C10H10N2O2 (space group P21/c) was studied in r²SCAN+rVV10, where its carbon 2p occupation number per atom equals 2.6, its mean energy of the filled carbon 2p states measured from the valence band edge equals -5.48 eV, its hydrogen 1s occupation number per atom equals 0.6, its mean energy of the filled hydrogen 1s states measured from the valence band edge equals -6.71 eV, its oxygen 2p occupation number per atom equals 4.7 and its mean energy of the filled oxygen 2p states measured from the valence band edge equals -4.99 eV.

Within r²SCAN+U, the nickel gallium oxide Ni<sub>2</sub>GaO<sub>4</sub> (space group Fd-3m, #227) is found to have a nickel 3d occupation number per atom of 8.1, a DOS-weighted average of E − E<sub>F</sub> over occupied Ni 3d states of -3.05 eV, a gallium 4s occupation number per atom of 0.5, a DOS-weighted average of E − E<sub>F</sub> over occupied Ga 4s states of -6.54 eV, a gallium 4p occupation number per atom of 0.7 and a DOS-weighted average of E − E<sub>F</sub> over occupied Ga 4p states of -4.59 eV.

Sc4PdAgGa2 (space group R-3m) was studied in r²SCAN, where its gallium 4s occupation number per atom equals 1.3, its DOS-weighted average of E − E<sub>F</sub> over occupied Ga 4s states equals -6.49 eV, its gallium 4p occupation number per atom equals 2.9 and its DOS-weighted average of E − E<sub>F</sub> over occupied Ga 4p states equals -2.16 eV.

Sc5Mg2Pd2Pt (space group P4/mbm) was studied in r²SCAN, where its scandium 3d occupation number per atom equals 1.9, its DOS-weighted average of E − E<sub>F</sub> over occupied Sc 3d states equals -1.81 eV, its palladium 4d occupation number per atom equals 9.3, its DOS-weighted average of E − E<sub>F</sub> over occupied Pd 4d states equals -3.86 eV, its platinum 5d occupation number per atom equals 9.0 and its DOS-weighted average of E − E<sub>F</sub> over occupied Pt 5d states equals -3.90 eV.